DFT results

At the DFT (PBEsol) level, orthorhombic IrRuSi2 (space group Pmn2_1) shows an E_form of -0.7 eV per atom.
According to MS0, tetragonal Ba3MgAg2 (space group P4/mmm) has an E_form of -0.2 eV per atom.
At the DFT (PBEsol) level, monoclinic NaIn2GaCl4 (space group P2/m) shows an E_form of -1.0 eV per atom.
According to BEEF-vdW, rhombohedral Ti3Co4Zn (space group R-3m) (remark: doubtful: it includes the strain energy of another functional's geometry) has an E_form of -0.4 eV per atom.